formula & symmetry & method & formation enthalpy [eV per atom] \\
\hline
TiAgNiAl & P4mm & DFT-PBEsol & -0.3 \\